compound	space group	case	functional	remark	result
bare Ru(0001)	-	reaction Hf(NEtMe)4 → C12H31HfN4* + H* (by C-H scission; Hf(NEtMe)4 = tetrakis(ethylmethylamido)hafnium) at a full inhibitor layer of butylphosphonic acid (bound by BuPO3H2 → PC4H10O3* + ½ H2; 5.7 per nm²), less one molecule per cell,, 1.57 nm² cell, gas at 10 Pa	transition-state theory on rev-vdW-DF2//r2SCAN+rVV10	not checked against measurements; from a constrained structure, not a true saddle; the final products' energy is unknown; the reference layer relaxed to a lower form; with estimated vibrations	log10 of net reaction events per site per second at 150 °C, disregarding competing reactions -44.6; log10 of net reaction events per site per second at 250 °C, disregarding competing reactions -37.5; log10 of net reaction events per site per second at 350 °C, disregarding competing reactions -32.5
amorphous In-Zn oxide (In:Zn = 5:1)	-	O atom (bonded to 3 In at 2.06 to 2.26 Å), defect-free, quenched sample 1	r2SCAN with semicore states	such values missed their lab check; a learned potential made the glass	oxygen-17 quadrupolar coupling C_Q 3.45 MHz
H–Si(110) (every top-layer Si singly H-terminated)	-	SiHCl3 adsorbed, 1.25 nm² supercell	r2SCAN+rVV10	-	closest approach of the molecule's Si to any surface H atom 3.22 angstrom
gas-phase dissociative electron attachment e⁻ + MoMeCl5 → MoMeCl4 + Cl⁻	-	-	ωB97M-V//ωB97X-D3(BJ)	not checked against measurements	thermochemical threshold at 0 K -2.50 eV
the gas-phase dissociative electron attachment e⁻ + MoCl(PMe3)2 → MoCl(PMe3)⁻ + PMe3	-	-	B2GP-PLYP-D3(BJ)//ωB97X-D3(BJ)	not checked against measurements; spin-contaminated; an electronic state is unsure	thermochemical threshold at 0 K 1.03 eV
gas-phase reaction Zr(N(CH3)2)3Cp → Zr(N(CH3)2)2(CH3N)Cp + CH3	-	-	PBE0-D3(BJ)	not checked against measurements	reaction enthalpy at 298 K 325.8 kJ mol⁻¹; ΔrS(298 K, 1 bar) 183 J/(mol K)
zb-Al0.75Sc0.25N with 12.5% of the cations replaced by Be and 4.17% of the N sites left vacant for charge compensation	-	fully relaxed Al30Sc12Be6N46 supercell, one special quasi-random structure	HSE06 on r2SCAN+rVV10 geometries	this method missed its lab check	theoretical electronic band gap (counting any defect levels) 2.89 eV
LaCl3 (10-10)	-	reaction La* + 3 Cl* + NH3(g) → La vacancy + LaCl3(NH3)(g) at a top La atom (originally bonded to 8 Cl), 1.96 nm² surface cell	RPBE//r2SCAN+rVV10	not checked against measurements	total reaction energy per atom removed 1.24 eV
gas-phase reaction Zr(NMe2)3(SH) → Zr(NMe2)3 + SH	-	-	a collision-limit estimate on ωB97M-V//PBE0-D3(BJ)	not checked against measurements	upper limit of log10 k∞ (k∞ in s⁻¹) at 200 °C -27.5; upper limit of log10 k∞ (k∞ in s⁻¹) at 300 °C -19.7; upper limit of log10 k∞ (k∞ in s⁻¹) at 400 °C -14.2
α-cristobalite SiO2(101) surface with 4.9 single silanol groups per nm²	-	Mo atom (in C8H20MoN3; bonded to 3 N, and to O of the surface) of the adsorbed product of the step O-Mo(NtBu)2(NMe2)* + NH3 → O-Mo(NtBu)2(NH2)* + HNMe2 (earlier: Mo(NtBu)2(NMe2)2 binds at O-H and loses NMe2 as HNMe2), 0.61 nm⁻² coverage	PBEsol ΔSCF on r2SCAN+rVV10 geometries	not checked against measurements; the product may have lower forms; less sure for a transition metal in a compound	core-level Mo 3d5/2 binding-energy shift (relative to Mo bonded to 4 N in gaseous Mo(NtBu)2(NMe2)2) 1.31 eV
Pd	Fm-3m	Cl migration by the interstitial mechanism, at the highest saddle for diffusion in three dimensions, Cl next to 7 Pd	r2SCAN	run without spin, though r2SCAN would give the crystal moments	shortest Cl-Pd interatomic distance 2.14 angstrom; distance between the Cl atom and the closest Pd site of the perfect lattice 1.60 angstrom; jump length of Cl 1.68 angstrom
zinc-blende GaAs	F-43m	interstitial As, charge 0, spin 1/2, about Cs symmetry, nucleus: As with 3 Ga at 2.35 to 2.73 Å and 1 As at 2.38 Å, part of the defect and with the most spin	DD-PBE0 on HSE06 geometries	the isotropic part lacks core polarization	⁷⁵As isotropic hyperfine coupling constant a_iso -48.4 MHz; ⁷⁵As anisotropic hyperfine constant b (A∥ = a + 2b) 132 MHz
SiMe3Cl adsorbed on TiN(111), with a full layer of O in the places of the next N	-	1.08 intact molecules per nm²	r2SCAN+rVV10	an idealized termination	shortest nonbonded Cl···Ti distance between adsorbate Cl and surface Ti 4.13 angstrom
capture of a free electron by vapor-phase RuO2(OH) with dissociation to RuO2⁻ + OH	-	-	CCSD(T)//ωB97X-D3(BJ)	not checked against measurements; some of this molecule's thresholds have a large triples correction	thermochemical threshold at 0 K 1.03 eV
SiFI3* → SiI3* + F* on the Si-terminated TaSi2(10-12) surface	-	-	harmonic transition-state theory on optB88-vdW//rev-vdW-DF2	the same calculation in rev-vdW-DF2 missed its lab check on barriers; the path may rise further; only an estimate, as no saddle converged; further bonds break past the saddle	log₁₀ of the forward rate constant kf (s⁻¹) at 200 °C 7.6; log₁₀ of the forward rate constant kf (s⁻¹) at 300 °C 8.4; log₁₀ of the forward rate constant kf (s⁻¹) at 400 °C 9.0; log10 of the site-normalized backward rate constant in s⁻¹ at unit coverages, 300 °C 0.8; log10 of the reaction probability per incident gas molecule at 300 °C -2.6
gas-phase ion-pair formation e⁻ + AlMe2(StBu) → AlMe2⁺ + StBu⁻ + e⁻	-	-	PBE0-D3(BJ)//ωB97X-D3(BJ)	not checked against measurements	thermochemical threshold at 0 K 8.13 eV
pristine m-WO3(001)	-	ordered monolayer of the thiol C12H26S (R-SH → RS* + H*, R = dodecyl, H* on a surface anion), packing density 3.69 molecules/nm², 2 per supercell	rev-vdW-DF2	this kind of calculation missed its lab check; such tilts were far too large; protons moved, so the layer isn't quite the equation's product	average chain tilt angle with respect to the surface normal 49 deg
clean amorphous Al2O3	-	Hf atom (bonded to 4 Cl, and to 2 O of the surface) of intact adsorbed HfCl4, 0.90 nm⁻² coverage	PBEsol ΔSCF on r2SCAN+rVV10 geometries	not checked against measurements; one small patch, and a learned potential made the glass; at best metastable, as a reacted form is lower; less sure for a transition metal in a compound	Hf 4f7/2 core-level shift with respect to Hf bound to 4 Cl atoms in gaseous HfCl4 -1.09 eV
the gas-phase reaction SnH3I → SnH3 + I	-	-	ωB97M-V//PBE0-D3(BJ) in PySCF	-	DH_298 (bond dissociation enthalpy) 257.7 kJ mol⁻¹
amorphous In-Zn-O with In:Zn = 1:2	-	H atom (neighbours In at 1.86 Å (which has 5 O), In at 1.94 Å (5 O); nearest O at 2.63 and 2.73 Å) at interstitial H (charge -1; as H on metal; nearest metals In at 1.9 Å, In at 1.9 Å, In at 3.1 Å, Zn at 3.1 Å and Zn at 3.2 Å)	LAK on r2SCAN geometries	such values missed their lab check, which had only other elements; a learned potential made the glass; usually not the lowest form at this charge	²H quadrupole coupling C_Q (eQV_zz/h) 0.073 MHz; EFG asymmetry parameter η 0.08
single Ag adatom on 1 ML pseudomorphic Ag/W(110)	-	-	PBEsol	not checked against measurements; the clean slab's structure differs between functionals; the added element's arrangement is assumed	hopping barrier along the easiest diffusion direction 0.250 eV
amorphous InGaZnO_x (In/Ga/Zn molar ratio 5/1/3)	-	O atom (neighbours Ga at 1.86 Å (which has 4 O), Zn at 1.90 Å (4 O), Zn at 1.94 Å (4 O)), pristine structure from quench run 2, 1 eV line broadening, absolute energy scale set by the measured peak of ZnO	LAK with a full core hole on r2SCAN geometries	such values missed their lab check; a learned potential made the glass	oxygen K-edge XAS onset (0.25 Mb cross-section threshold) 531.98 eV; O K-edge absorption centroid position in the 528–548 eV window 538.49 eV; position of the 1st of 3 absorption peaks at the O K edge 534.1 eV; energy of the 2nd of 3 maxima in the oxygen K-edge X-ray absorption spectrum 536.6 eV; O K-edge XANES peak position (peak 3 of 3) 544.6 eV
diamond (carbon)	-	O–vacancy pair (V_C–O_C), charge -1, spin 3/2, about Cs symmetry, nucleus: C with 4 C at 1.53 to 1.55 Å, 2.35 Å from the atom with the most spin	HSE06	the ground state is unsure	carbon-13 contact hyperfine coupling 12.3 MHz; axial component b of the carbon-13 hyperfine tensor (A∥ = a + 2b) 1.23 MHz; spin density integrated over the atom's Voronoi cell 0.033 electrons; Ns↑ − Ns↓ in the atom's PAW sphere 0.005 electrons; atomic p spin population ρp (PAW sphere) 0.017 electrons
solid YF3	Pnma	etch reaction YF3(s) + 2 C2H6(g) → YF(C2H5)2(g) + 2 HF(g)	ωB97M-V//r2SCAN+rVV10	only r2SCAN+rVV10 has a lab check's verdict	total reaction energy per atom removed 10.25 eV
gaseous NiCl(OH)⁺	-	quartet, cation of: chloro(hydroxo)nickel	PBE0-D3(BJ)//ωB97X-D3(BJ)	the doublet is spin-contaminated, so the true gap may differ much	electronic energy of the doublet relative to the quartet 0.30 eV
elementary step CH2C(O)CHC(CH2)O* + O* → CH2C(O)CHC(CH)O* + OH* on Rh(111)	-	-	rev-vdW-DF2	this method missed its lab check	reaction barrier referenced to the separately adsorbed reactants 1.69 eV
gaseous GeFBr3⁻	-	doublet, anion of: tribromofluorogermane	ωB97X-D3(BJ)	-	Hirshfeld charge of the germanium atom 0.24 e; Hirshfeld charge of the fluorine atom -0.29 e; least positive Hirshfeld partial charge among the bromine atoms -0.34 e; maximum Hirshfeld partial charge among the Br atoms -0.28 e; spin population (Hirshfeld) of the germanium atom 0.33; spin population (Hirshfeld) of the fluorine atom 0.02
amorphous InGaZnO_x (In/Ga/Zn molar ratio 3/1/1)	-	Ga atom (bonded to 4 O; 3.34 Å from the defect) at an O vacancy (charge 0; the missing O was bonded to 2 In and 2 Zn; nearest metals In at 1.7 Å, Zn at 2.1 Å, In at 2.2 Å, Zn at 2.6 Å and Ga at 3.2 Å)	r2SCAN	such values missed their lab check; a learned potential made the glass; the sign means little, as η is near 1	gallium-71 quadrupolar coupling C_Q -15.8 MHz; EFG asymmetry parameter η 0.97
NaCl-type AlN with 8.33% Ca and 8.33% Hf substitution on the cation sublattice	-	fully relaxed Al40Ca4Hf4N48 supercell, one special quasi-random structure	r2SCAN	the same calculation in r2SCAN+rVV10 missed its lab check	E − Ewz 315.9 meV per formula unit
the reaction SiH2F* → SiH2* + F* on Si-terminated hexagonal MoSi2(10-11)	-	-	RPBE//rev-vdW-DF2	the surface itself rearranges; a pose with a barely broken bond is lower; further bonds break past the saddle	reaction barrier measured from the adsorbed reactant 0.09 eV
bixbyite In2O3	Ia-3	Si on In's site next to interstitial O, charge +2, spin 1/2, on the In site with 6 O at a mean 2.19 Å, about C1 symmetry, nucleus: O with 1 Si at 1.77 Å and 2 In at 2.21 to 2.25 Å, 2.36 Å from the atom with the most spin	HSE06	-	¹⁷O A-tensor eigenvalue of smallest magnitude -0.46 MHz; intermediate-magnitude principal value of the ¹⁷O hyperfine tensor -0.56 MHz; largest-magnitude principal value of the ¹⁷O hyperfine tensor -39.4 MHz; core contribution to the ¹⁷O Fermi contact term 11.0 MHz
gas-phase reaction Bi(OMe)3 + H2O → Bi(OH)(OMe)2 + MeOH	-	-	CCSD(T)//PBE0-D3(BJ)	not checked against measurements	reaction enthalpy at 298 K 5.7 kJ mol⁻¹